{"compound": "KAgSb2S4", "space_group": "C2", "system": "(100)-oriented surface, 17.1 Å thick layer", "method": "PBE+D3", "ionisation energy [eV]": 4.95}
{"compound": "In4GaAs2Sb3", "space_group": "R3m", "system": "(11-20) surface, 4.5 Å film", "method": "revPBE+D3(BJ)", "ionisation energy [eV]": 4.94}